Formula	System	Method	Remark	Result
reduced-density amorphous InGaZnO₄ (ρ = 5.53 g cm⁻³)	Ga atom (bonded to 4 O; 3.49 Å from the defect) at an O vacancy holding one H (charge +1; as H on metal; the missing O was bonded to 1 Ga and 2 Zn; nearest metals Zn at 2.1 Å, Ga at 2.2 Å, Zn at 2.5 Å, Zn at 3.3 Å and Ga at 3.8 Å)	r²SCAN	not checked against measurements; a learned potential made the glass; includes a lasting rearrangement of the glass; without the cell's charged background, about 0.2 eV higher per unit of positive charge; with the core hole its sign may differ	initial-state Ga 1s binding-energy shift (relative to its element's mean in the defect-free film) 0.20 eV; initial-state Ga 1s binding-energy shift (relative to the same atom without the defect) 0.26 eV
amorphous SiO2 with 4.1 Si-CH3 per nm²	etch step (*O)2Si(CH3)2 + HF(g) + NH3(g) → (*O)2SiF(CH3) + CH4(g) + NH3(g) (HF replacing CH3, with NH3 as the proton's relay), at the Si that starts bonded to O at 1.64, O at 1.65, C at 1.84 and C at 1.85 Å, whose 1.84 Å bond breaks, 1.45 nm² cell	rev-vdW-DF2//r2SCAN+rVV10	not checked against measurements; one patch of a glass that a learned potential made; one site of one small amorphous model	co-adsorption energy of both molecules before reaction (negative if bound) -1.08 eV; reaction energy (from the separated reactants to the separated products, at the best site found) -2.22 eV